strontium cobalt oxide Sr3Co2O6 in R-3c, rhombohedral; r2SCAN+U; ρ: 5.69 g/cm³; energy relative to competing phases: -8 meV/atom
iron molybdenum oxide FeMoO4 in Cmmm, orthorhombic; r2SCAN+U; ρ: 5.50 g/cm³; energy relative to competing phases: 4 meV/atom; vs expt.: FeMoO4 (β (MnMoO4 type, monoclinic), C2/m): density = 4.368 g/cm³ (X-ray density)
intermetallic Y7Co5Ni12 in P-3m1, trigonal; PBEsol; ρ: 7.90 g/cm³; energy relative to competing phases: 33 meV/atom; Fermi-level density of states: 1.01 per eV per atom
indium bismuth arsenide In2BiAs in I-42d, tetragonal; r2SCAN+rVV10; ρ: 6.54 g/cm³; energy relative to competing phases: 20 meV/atom; cohesive energy Ec: 2.91 eV atom⁻¹; Fermi-level density of states: 0.00 per eV per atom
SrPtAs2O5 in Pnma, orthorhombic; r2SCAN+rVV10; ρ: 6.30 g/cm³; energy relative to competing phases: 30 meV/atom; cohesive energy Ec: 4.94 eV atom⁻¹
Ge2Te in P63/mmc; r2SCAN+rVV10; ρ: 6.61 g/cm³; energy relative to competing phases: 272 meV/atom; cohesive energy Ec: 3.32 eV atom⁻¹; Fermi-level density of states: 0.43 per eV per atom
Mn2WO5 in Pbca; r2SCAN+U; ρ: 5.95 g/cm³; energy relative to competing phases: 18 meV/atom
LaSe2F in Imma, orthorhombic; r2SCAN+rVV10; ρ: 5.20 g/cm³; cohesive energy Ec: 4.93 eV atom⁻¹
WCr2 in I4/mmm; r²SCAN; ρ: 11.85 g/cm³; cohesive energy Ec: 4.80 eV atom⁻¹; Fermi-level density of states: 0.249 per eV per atom
In2GeS5 in C2/m, monoclinic; r²SCAN; ρ: 3.92 g/cm³; energy relative to competing phases: 15 meV/atom; cohesive energy Ec: 3.55 eV atom⁻¹
ruthenium vanadium oxide Ru2VO6 in P21/c, monoclinic; r2SCAN+U; ρ: 6.29 g/cm³; energy relative to competing phases: 3 meV/atom; Fermi-level density of states: 0.24 per eV per atom
LiCaCu3Os3O12 in R-3, rhombohedral; r2SCAN+U; ρ: 7.99 g/cm³; Fermi-level density of states: 0.037 per eV per atom
lutetium beryllium silicide Lu3Be2Si3 in Cmcm, orthorhombic; PBEsol; ρ: 7.76 g/cm³; Fermi-level density of states: 0.41 per eV per atom
intermetallic CaSc5V3 in P4/nmm, tetragonal; r²SCAN; ρ: 3.44 g/cm³; energy relative to competing phases: 107 meV/atom; cohesive energy Ec: 3.92 eV atom⁻¹; Fermi-level density of states: 0.66 per eV per atom
Bi2ZrSnS6 in P21/m; r2SCAN+rVV10; ρ: 5.39 g/cm³; energy relative to competing phases: 20 meV/atom; cohesive energy Ec: 4.16 eV atom⁻¹
MnFe2IrO6 in R3; r2SCAN+U; ρ: 7.17 g/cm³; energy relative to competing phases: 81 meV/atom; Fermi-level density of states: 0.20 per eV per atom
Ac4AgGeP3 in R3m; r2SCAN+rVV10; ρ: 7.29 g/cm³; energy relative to competing phases: 200 meV/atom; cohesive energy Ec: 4.89 eV atom⁻¹; Fermi-level density of states: 0.24 per eV per atom
tantalum oxide TaO2 in P21/c, monoclinic; r²SCAN; ρ: 10.11 g/cm³; cohesive energy Ec: 7.40 eV atom⁻¹; vs expt.: TaO2 (tetragonal, P42/mnm): density = 10 g/cm³ (298 K)
BaPdO2 in Cmcm; r²SCAN; ρ: 6.60 g/cm³; energy relative to competing phases: 71 meV/atom; cohesive energy Ec: 4.70 eV atom⁻¹
intermetallic Ag6Sn in Cmmm, orthorhombic, no spin; r²SCAN; ρ: 10.01 g/cm³; cohesive energy Ec: 2.90 eV atom⁻¹; Fermi-level density of states: 0.288 per eV per atom
bismuth tungsten telluride Bi2WTe5 in P-1, triclinic; r2SCAN+rVV10; ρ: 7.66 g/cm³; energy relative to competing phases: 45 meV/atom; cohesive energy Ec: 3.42 eV atom⁻¹; Fermi-level density of states: 0.12 per eV per atom
GeWO4 in Pnna, orthorhombic; r²SCAN; ρ: 6.75 g/cm³; energy relative to competing phases: 74 meV/atom; cohesive energy Ec: 5.78 eV atom⁻¹
zirconium ruthenium fluoride ZrRuF8 in P-1, triclinic, no spin; r2SCAN+rVV10; ρ: 4.47 g/cm³; cohesive energy Ec: 4.88 eV atom⁻¹; Fermi-level density of states: 0.917 per eV per atom
Ni2Pd7Te in C2/m; PBEsol; ρ: 11.24 g/cm³; Fermi-level density of states: 1.04 per eV per atom
barium copper nitride BaCu4N2 in P-1, triclinic; r²SCAN; ρ: 6.78 g/cm³; energy relative to competing phases: 42 meV/atom; cohesive energy Ec: 4.13 eV atom⁻¹; Fermi-level density of states: 0.27 per eV per atom
zirconium tungsten oxide ZrW2O7 in P63mc, hexagonal; r2SCAN+rVV10; ρ: 6.74 g/cm³; energy relative to competing phases: 262 meV/atom; cohesive energy Ec: 6.74 eV atom⁻¹; Fermi-level density of states: 0.04 per eV per atom
Nb4C3N in P63/mmc, hexagonal; r²SCAN; ρ: 7.85 g/cm³; energy relative to competing phases: 17 meV/atom; cohesive energy Ec: 7.47 eV atom⁻¹; Fermi-level density of states: 0.33 per eV per atom
magnesium beryllium arsenide MgBe2As2 in P-3m1, trigonal; r²SCAN; ρ: 4.02 g/cm³; energy relative to competing phases: -55 meV/atom; cohesive energy Ec: 3.45 eV atom⁻¹
niobium molybdenum manganese phosphide NbMoMn3P5 in P-6m2, hexagonal; r2SCAN+rVV10; ρ: 5.97 g/cm³; energy relative to competing phases: 22 meV/atom; cohesive energy Ec: 4.79 eV atom⁻¹; Fermi-level density of states: 0.50 per eV per atom
sodium gold arsenide Na2AuAs in Cmcm, orthorhombic; r2SCAN+rVV10; ρ: 6.01 g/cm³; energy relative to competing phases: -76 meV/atom; cohesive energy Ec: 2.84 eV atom⁻¹
magnesium aluminum selenide MgAl2Se4 in I-42m, tetragonal; r2SCAN+rVV10; ρ: 3.76 g/cm³; cohesive energy Ec: 4.01 eV atom⁻¹
MnP-type MoAs; r2SCAN+rVV10; ρ: 8.80 g/cm³; cohesive energy Ec: 4.82 eV atom⁻¹; Fermi-level density of states: 0.496 per eV per atom